[vdW-DF2] ordered InTe0.5Se0.5 [P6_3mc], two-dimensional crystal, 2 layers thick (remark: doubtful): ionization potential (IP) = 6.1 eV
[HSE06] MgCd2ZnO4 (010) [C2/m], 7.9 Å thick layer: ionization potential (IP) = 5.3 eV
[r2SCAN] silver metagermanate (Ag2GeO3) [Cmc2_1], (100)-oriented surface, 14.5 Å thick layer: ionization potential (IP) = 5.8 eV
[r2SCAN] aluminum nitride (AlN) [P4_2/mnm], (110)-oriented surface, 16.8 Å thick layer: ionization potential (IP) = 5.8 eV; vs lab value: AlN (P63mc): ionisation energy 9.5 eV (air-exposed epitaxial film, unchanged after sputter and anneal, synchrotron ARUPS)